First-principles data

At the ωB97M-V/SMD//B3LYP-D4 level, the Si–C bond-breaking reaction of Si(CH<sub>2</sub>SiH<sub>3</sub>)F<sub>2</sub>-CH<sub>2</sub>SiH<sub>3</sub> (a cluster modeling SiC or SiCO) with OH⁻ in water (associative attack at 1 molar etchant, with 3 more water molecules included explicitly) (remark: this method missed its lab check) shows a gas-phase electronic part of the Gibbs energy barrier at 25 °C of 128.7 kJ/mol, a continuum solvation part of the Gibbs energy barrier at 25 °C of 4.5 kJ/mol, a zero-point part of the Gibbs energy barrier at 25 °C of -10.6 kJ/mol, a thermal enthalpy part of the Gibbs energy barrier at 25 °C of 0.3 kJ/mol and an entropic (-TΔS) part of the Gibbs energy barrier at 25 °C of -1.7 kJ/mol.

At the ωB97M-V/SMD//B3LYP-D4 level, the Al–N bond-breaking step in the wet etching of AlN (modeled by the Al(OH)<sub>2</sub>(H<sub>2</sub>O)-NHAl(OH)<sub>2</sub>(H<sub>2</sub>O) cluster) by aqueous HO<sub>2</sub>⁻ with retention of the etchant's O–O bond (3 extra explicit H2O, [etchant] = 1 M, incoming ligand coordinates to the metal first) (remark: this method missed its lab check; the metal has fewer neighbors than in many solids, so may react far more easily than its film; the metal may hold too few waters; ωB97M-V's barriers on metals are below measured ones; forms with a further bridge, which can be much lower, were left out) shows a gas-phase electronic part of the Gibbs energy barrier at 25 °C of 59.3 kJ/mol, a continuum solvation part of the Gibbs energy barrier at 25 °C of 9.2 kJ/mol, a zero-point part of the Gibbs energy barrier at 25 °C of -6.4 kJ/mol, a thermal enthalpy part of the Gibbs energy barrier at 25 °C of -1.8 kJ/mol and an entropic (-TΔS) part of the Gibbs energy barrier at 25 °C of 5.0 kJ/mol.

According to ωB97M-V/SMD//B3LYP-D4, the oxidative reaction between the HO<sub>2</sub>⁻ ion and the Si–H bond of Si(SiH<sub>3</sub>)(SnH<sub>3</sub>)(OH)–H (model cluster for SiGeSn) in aqueous medium (explicit solvation by 3 extra waters, 1 molar etchant, oxidation in more than one elementary step) (remark: this method missed its lab check; probably too high, as this functional overestimates saddles with a long O-O bond) has a gas-phase electronic part of the Gibbs energy barrier at 25 °C of 60.5 kJ/mol, a continuum solvation part of the Gibbs energy barrier at 25 °C of 11.0 kJ/mol, a zero-point part of the Gibbs energy barrier at 25 °C of -6.4 kJ/mol, a thermal enthalpy part of the Gibbs energy barrier at 25 °C of -1.9 kJ/mol and an entropic (-TΔS) part of the Gibbs energy barrier at 25 °C of 7.6 kJ/mol.

At the ωB97M-V/SMD//B3LYP-D4 level, aqueous-phase Si-C bond scission by acidic hydrolysis (H<sub>3</sub>O⁺) in the Si(CH<sub>2</sub>SiH<sub>3</sub>)<sub>2</sub>(OH)-CH<sub>2</sub>SiH<sub>3</sub> cluster model of SiC or SiCO (3 extra explicit H2O, [etchant] = 1 M, dissociative mechanism) (remark: this method missed its lab check; probably too high, as the hydronium must stay beside the bond) shows a gas-phase electronic part of the Gibbs energy barrier at 25 °C of 45.9 kJ/mol, a continuum solvation part of the Gibbs energy barrier at 25 °C of 48.5 kJ/mol, a zero-point part of the Gibbs energy barrier at 25 °C of 3.3 kJ/mol, a thermal enthalpy part of the Gibbs energy barrier at 25 °C of -3.5 kJ/mol and an entropic (-TΔS) part of the Gibbs energy barrier at 25 °C of 62.1 kJ/mol.

At the ωB97M-V/SMD//B3LYP-D4 level, the aqueous cleavage of the Si-N bond of Si(OH)3-NHCH3 (a cluster model of SiCN) by acid hydrolysis with H3O⁺ (3 further explicit waters, etchant at 1 mol/L, associative path) (remark: this method missed its lab check; ωB97M-V's Si-N barriers are far below those from measured etch rates) shows a gas-phase electronic part of the Gibbs energy barrier at 25 °C of 65.8 kJ/mol, a continuum solvation part of the Gibbs energy barrier at 25 °C of -13.6 kJ/mol, a zero-point part of the Gibbs energy barrier at 25 °C of -13.0 kJ/mol, a thermal enthalpy part of the Gibbs energy barrier at 25 °C of 0.7 kJ/mol and an entropic (-TΔS) part of the Gibbs energy barrier at 25 °C of -5.1 kJ/mol.

At the ωB97M-V/SMD//B3LYP-D4 level, the aqueous oxidation of the Si-Si bond of Si(SiH3)(NH2)(OH)-SiH3 (a cluster model of silicon with nitrogen) by HO2⁻ (explicit solvation by 3 extra waters, 1 molar etchant, oxidation in more than one elementary step) (remark: this method missed its lab check) shows a gas-phase electronic part of the Gibbs energy barrier at 25 °C of 17.0 kJ/mol, a continuum solvation part of the Gibbs energy barrier at 25 °C of 5.4 kJ/mol, a zero-point part of the Gibbs energy barrier at 25 °C of -1.2 kJ/mol, a thermal enthalpy part of the Gibbs energy barrier at 25 °C of -1.7 kJ/mol and an entropic (-TΔS) part of the Gibbs energy barrier at 25 °C of 4.8 kJ/mol.

According to ωB97M-V/SMD//B3LYP-D4, the breaking of the silicon-silicon bond in SiH<sub>2</sub>(SiH<sub>3</sub>)-SiH<sub>3</sub> (a molecular model of silicon) by HF under aqueous conditions (no further explicit waters, etchant at 1 mol/L, direct path with no adduct) (remark: this method missed its lab check) has a gas-phase electronic part of the Gibbs energy barrier at 25 °C of 179.2 kJ/mol, a continuum solvation part of the Gibbs energy barrier at 25 °C of -18.9 kJ/mol, a zero-point part of the Gibbs energy barrier at 25 °C of -1.9 kJ/mol, a thermal enthalpy part of the Gibbs energy barrier at 25 °C of -2.0 kJ/mol and an entropic (-TΔS) part of the Gibbs energy barrier at 25 °C of 31.3 kJ/mol.

At the ωB97M-V/SMD//B3LYP-D4 level, the aqueous cleavage of the Si-Ge bond of SiH2(GeH3)-GeH3 (a cluster model of SiGe) by two HF (3 further explicit waters, etchant at 1 mol/L, its parts already together, direct path with no adduct) (remark: this method missed its lab check; ωB97M-V's barriers for Ge and SiGe are far above those from measured etch rates) shows a gas-phase electronic part of the Gibbs energy barrier at 25 °C of 98.9 kJ/mol, a continuum solvation part of the Gibbs energy barrier at 25 °C of -40.8 kJ/mol, a zero-point part of the Gibbs energy barrier at 25 °C of -2.3 kJ/mol, a thermal enthalpy part of the Gibbs energy barrier at 25 °C of 2.2 kJ/mol and an entropic (-TΔS) part of the Gibbs energy barrier at 25 °C of 48.5 kJ/mol.

At the ωB97M-V/SMD//B3LYP-D4 level, Ge-Si bond oxidation by H<sub>2</sub>O<sub>2</sub> + HCl in water (SiGe, cluster model Ge(SiH<sub>3</sub>)(OH)<sub>2</sub>-SiH<sub>3</sub>) (3 additional explicit water molecules, 1 M preassociated etchant, stepwise oxidation) (remark: this method missed its lab check; ωB97M-V's barriers for Ge and SiGe are far above those from measured etch rates) shows a gas-phase electronic part of the Gibbs energy barrier at 25 °C of -1.5 kJ/mol, a continuum solvation part of the Gibbs energy barrier at 25 °C of 25.6 kJ/mol, a zero-point part of the Gibbs energy barrier at 25 °C of 2.8 kJ/mol, a thermal enthalpy part of the Gibbs energy barrier at 25 °C of -0.5 kJ/mol and an entropic (-TΔS) part of the Gibbs energy barrier at 25 °C of 54.1 kJ/mol.

At the ωB97M-V/SMD//B3LYP-D4 level, the aqueous cleavage of the Si-O bond of SiF3-OB(OH)3⁻ (a cluster model of borosilicate glass) by water (helped by H3PO4) (3 further explicit waters, etchant at 1 mol/L, associative path) (remark: this method missed its lab check) shows a gas-phase electronic part of the Gibbs energy barrier at 25 °C of 3.7 kJ/mol, a continuum solvation part of the Gibbs energy barrier at 25 °C of 25.1 kJ/mol, a zero-point part of the Gibbs energy barrier at 25 °C of -3.1 kJ/mol, a thermal enthalpy part of the Gibbs energy barrier at 25 °C of -2.0 kJ/mol and an entropic (-TΔS) part of the Gibbs energy barrier at 25 °C of 3.0 kJ/mol.

According to ωB97M-V/SMD//B3LYP-D4, the SiH<sub>2</sub>(OSiH<sub>3</sub>)–OSiH<sub>3</sub> + OH⁻ reaction in water (Si–O cleavage, cluster model of HSQ) (associative attack at 1 molar etchant, with 3 more water molecules included explicitly) (remark: this method missed its lab check) has a gas-phase electronic part of the Gibbs energy barrier at 25 °C of -79.8 kJ/mol, a continuum solvation part of the Gibbs energy barrier at 25 °C of 55.8 kJ/mol, a zero-point part of the Gibbs energy barrier at 25 °C of 7.8 kJ/mol, a thermal enthalpy part of the Gibbs energy barrier at 25 °C of -3.1 kJ/mol and an entropic (-TΔS) part of the Gibbs energy barrier at 25 °C of 59.4 kJ/mol.

At the ωB97M-V/SMD//B3LYP-D4 level, the silicon nitride wet-etch step in which aqueous F⁻ with NH<sub>4</sub>⁺ breaks the Si-N bond of the model cluster Si(OH)<sub>3</sub>-NH<sub>2</sub> (3 additional explicit water molecules, 1 M preassociated etchant, associative pathway) (remark: this method missed its lab check; ωB97M-V's Si-N barriers are far below those from measured etch rates) shows a gas-phase electronic part of the Gibbs energy barrier at 25 °C of -29.5 kJ/mol, a continuum solvation part of the Gibbs energy barrier at 25 °C of -1.2 kJ/mol, a zero-point part of the Gibbs energy barrier at 25 °C of 17.4 kJ/mol, a thermal enthalpy part of the Gibbs energy barrier at 25 °C of -3.0 kJ/mol and an entropic (-TΔS) part of the Gibbs energy barrier at 25 °C of 57.1 kJ/mol.

According to ωB97M-V/SMD//B3LYP-D4, the reaction Si(OH)<sub>3</sub>-SiH<sub>3</sub> + OH⁻ (Si-Si cleavage, aqueous, Si cluster model) (associative attack at 1 molar etchant, with 6 more water molecules included explicitly) (remark: this method missed its lab check) has a gas-phase electronic part of the Gibbs energy barrier at 25 °C of 34.4 kJ/mol, a continuum solvation part of the Gibbs energy barrier at 25 °C of 13.5 kJ/mol, a zero-point part of the Gibbs energy barrier at 25 °C of 0.8 kJ/mol, a thermal enthalpy part of the Gibbs energy barrier at 25 °C of -4.3 kJ/mol and an entropic (-TΔS) part of the Gibbs energy barrier at 25 °C of 10.8 kJ/mol.

At the ωB97M-V/SMD//B3LYP-D4 level, the aqueous cleavage of the Si-O bond of Si(CH3)(OH)2-OSiH3 (a cluster model of a low-k organosilicate) by water (helped by H2PO4⁻) (associative attack at 1 molar etchant, with 3 more water molecules included explicitly) (remark: this method missed its lab check) shows a gas-phase electronic part of the Gibbs energy barrier at 25 °C of -49.0 kJ/mol, a continuum solvation part of the Gibbs energy barrier at 25 °C of 66.8 kJ/mol, a zero-point part of the Gibbs energy barrier at 25 °C of 8.0 kJ/mol, a thermal enthalpy part of the Gibbs energy barrier at 25 °C of -1.6 kJ/mol and an entropic (-TΔS) part of the Gibbs energy barrier at 25 °C of 57.5 kJ/mol.

According to ωB97M-V/SMD//B3LYP-D4, the aqueous cleavage of the Si-H bond of Si(OSiH3)3-H (a cluster model of silicon's native oxide) by OH⁻ with N(CH3)4⁺ (3 additional explicit water molecules, 1 M preassociated etchant, associative pathway) (remark: this method missed its lab check) has a gas-phase electronic part of the Gibbs energy barrier at 25 °C of 99.2 kJ/mol, a continuum solvation part of the Gibbs energy barrier at 25 °C of -31.2 kJ/mol, a zero-point part of the Gibbs energy barrier at 25 °C of -16.9 kJ/mol, a thermal enthalpy part of the Gibbs energy barrier at 25 °C of 1.4 kJ/mol and an entropic (-TΔS) part of the Gibbs energy barrier at 25 °C of -4.1 kJ/mol.

According to ωB97M-V/SMD//B3LYP-D4, aq. H<sub>2</sub>O<sub>2</sub> oxidation of Si(OH)<sub>3</sub>-SnH<sub>3</sub> (Si-Sn bond, SiGeSn cluster model) (explicit solvation by 3 extra waters, 1 molar etchant, oxidation in more than one elementary step) (remark: this method missed its lab check) has a gas-phase electronic part of the Gibbs energy barrier at 25 °C of 13.9 kJ/mol, a continuum solvation part of the Gibbs energy barrier at 25 °C of -1.6 kJ/mol, a zero-point part of the Gibbs energy barrier at 25 °C of 2.4 kJ/mol, a thermal enthalpy part of the Gibbs energy barrier at 25 °C of -3.7 kJ/mol and an entropic (-TΔS) part of the Gibbs energy barrier at 25 °C of 59.4 kJ/mol.

According to ωB97M-V/SMD//B3LYP-D4, the rupture of the Ti–N linkage of Ti(OH)<sub>3</sub>-NH<sub>2</sub>, a molecular model of the oxidised titanium nitride surface, by the F⁻ anion in aqueous medium (3 extra explicit H2O, [etchant] = 1 M, incoming ligand coordinates to the metal first) (remark: this method missed its lab check; the metal has fewer neighbors than in many solids, so may react far more easily than its film; the metal may hold too few waters; ωB97M-V's barriers on metals are below measured ones) has a gas-phase electronic part of the Gibbs energy barrier at 25 °C of -27.6 kJ/mol, a continuum solvation part of the Gibbs energy barrier at 25 °C of 59.4 kJ/mol, a zero-point part of the Gibbs energy barrier at 25 °C of -5.5 kJ/mol, a thermal enthalpy part of the Gibbs energy barrier at 25 °C of 0.9 kJ/mol and an entropic (-TΔS) part of the Gibbs energy barrier at 25 °C of -3.7 kJ/mol.

According to ωB97M-V/SMD//B3LYP-D4, Si–Ge bond scission in aqueous Si(GeH<sub>3</sub>)(OH)<sub>2</sub>-GeH<sub>3</sub>, a molecular model of SiGe, by H2O with the aid of H<sub>3</sub>PO<sub>4</sub> (associative attack at 1 molar etchant, with 3 more water molecules included explicitly) (remark: this method missed its lab check; ωB97M-V's barriers for Ge and SiGe are far above those from measured etch rates) has a gas-phase electronic part of the Gibbs energy barrier at 25 °C of 2.5 kJ/mol, a continuum solvation part of the Gibbs energy barrier at 25 °C of 19.3 kJ/mol, a zero-point part of the Gibbs energy barrier at 25 °C of 4.2 kJ/mol, a thermal enthalpy part of the Gibbs energy barrier at 25 °C of -3.4 kJ/mol and an entropic (-TΔS) part of the Gibbs energy barrier at 25 °C of 63.4 kJ/mol.

At the ωB97M-V/SMD//B3LYP-D4 level, the aqueous cleavage of the Ge-N bond of Ge(OH)3-NHGeH3 (a cluster model of germanium oxynitride) by HF with H3O⁺ (3 additional explicit water molecules, 1 M preassociated etchant, associative pathway) (remark: this method missed its lab check) shows a gas-phase electronic part of the Gibbs energy barrier at 25 °C of 101.7 kJ/mol, a continuum solvation part of the Gibbs energy barrier at 25 °C of -39.2 kJ/mol, a zero-point part of the Gibbs energy barrier at 25 °C of -6.4 kJ/mol, a thermal enthalpy part of the Gibbs energy barrier at 25 °C of 0.5 kJ/mol and an entropic (-TΔS) part of the Gibbs energy barrier at 25 °C of -0.3 kJ/mol.

According to ωB97M-V/SMD//B3LYP-D4, the aqueous cleavage of the Si-O bond of Si(OH)3-OSiH3 (a cluster model of SiO2) by acid hydrolysis with H3O⁺ (2 further explicit waters, etchant at 1 mol/L, associative path) (remark: this method missed its lab check; probably too high, as the hydronium must stay beside the bond) has a gas-phase electronic part of the Gibbs energy barrier at 25 °C of -40.6 kJ/mol, a continuum solvation part of the Gibbs energy barrier at 25 °C of 65.7 kJ/mol, a zero-point part of the Gibbs energy barrier at 25 °C of 2.1 kJ/mol, a thermal enthalpy part of the Gibbs energy barrier at 25 °C of -1.8 kJ/mol and an entropic (-TΔS) part of the Gibbs energy barrier at 25 °C of 54.1 kJ/mol.

At the ωB97M-V/SMD//B3LYP-D4 level, the aqueous cleavage of the Si-N bond of Si(OH)3-N(SiH3)2 (a cluster model of silicon nitride) by NH2O⁻ (3 further explicit waters, etchant at 1 mol/L, associative path) (remark: this method missed its lab check; ωB97M-V's Si-N barriers are far below those from measured etch rates) shows a gas-phase electronic part of the Gibbs energy barrier at 25 °C of 66.8 kJ/mol, a continuum solvation part of the Gibbs energy barrier at 25 °C of -4.3 kJ/mol, a zero-point part of the Gibbs energy barrier at 25 °C of 0.8 kJ/mol, a thermal enthalpy part of the Gibbs energy barrier at 25 °C of -3.7 kJ/mol and an entropic (-TΔS) part of the Gibbs energy barrier at 25 °C of 11.1 kJ/mol.

At the ωB97M-V/SMD//B3LYP-D4 level, the aqueous cleavage of the Si-O bond of Si(OH)3-OAl(OH)3⁻ (a cluster model of a silicate of Al) by water (helped by H3PO4) (associative attack at 1 molar etchant, with 3 more water molecules included explicitly) (remark: this method missed its lab check; the metal has fewer neighbors than in many solids, so may react far more easily than its film; the metal may hold too few waters; forms with a further bridge, which can be much lower, were left out) shows a gas-phase electronic part of the Gibbs energy barrier at 25 °C of 110.0 kJ/mol, a continuum solvation part of the Gibbs energy barrier at 25 °C of -35.6 kJ/mol, a zero-point part of the Gibbs energy barrier at 25 °C of -2.0 kJ/mol, a thermal enthalpy part of the Gibbs energy barrier at 25 °C of -0.7 kJ/mol and an entropic (-TΔS) part of the Gibbs energy barrier at 25 °C of 0.8 kJ/mol.

At the ωB97M-V/SMD//B3LYP-D4 level, the reaction Si(SiH<sub>3</sub>)<sub>3</sub>-SiH<sub>3</sub> + HF<sub>2</sub>⁻ (Si-Si cleavage, aqueous, Si cluster model) (associative attack at 1 molar etchant, with 3 more water molecules included explicitly) (remark: this method missed its lab check) shows a gas-phase electronic part of the Gibbs energy barrier at 25 °C of 27.5 kJ/mol, a continuum solvation part of the Gibbs energy barrier at 25 °C of 48.3 kJ/mol, a zero-point part of the Gibbs energy barrier at 25 °C of 0.1 kJ/mol, a thermal enthalpy part of the Gibbs energy barrier at 25 °C of 2.2 kJ/mol and an entropic (-TΔS) part of the Gibbs energy barrier at 25 °C of 52.0 kJ/mol.

According to ωB97M-V/SMD//B3LYP-D4, HF-induced Ge-H cleavage in Ge(GeH<sub>3</sub>)<sub>3</sub>-H (Ge cluster model, aqueous) (adduct-free direct pathway, 1 M etchant, 3 added explicit waters) (remark: this method missed its lab check; ωB97M-V's barriers for Ge and SiGe are far above those from measured etch rates) has a gas-phase electronic part of the Gibbs energy barrier at 25 °C of 188.0 kJ/mol, a continuum solvation part of the Gibbs energy barrier at 25 °C of -79.9 kJ/mol, a zero-point part of the Gibbs energy barrier at 25 °C of -7.7 kJ/mol, a thermal enthalpy part of the Gibbs energy barrier at 25 °C of 3.9 kJ/mol and an entropic (-TΔS) part of the Gibbs energy barrier at 25 °C of 44.2 kJ/mol.